First-principles data

[HSE06 ΔSCF on r2SCAN+rVV10 geometries] hydroxyl-terminated alpha-Al2O3(0001) with 5.1 terminal and 5.1 bridging OH groups per square nanometer, Cl atom (bonded to Hf; accepting an H bond from O; one of 2 alike) of intact adsorbed HfCl4, coverage 0.73 per nm² (remark: its lab check passed, but had no case like this; a bond of the surface opens): Cl 2p3/2 binding energy (referenced to the vacuum level of the adsorbate-free surface, calibrated to one measured line) = 204.89 eV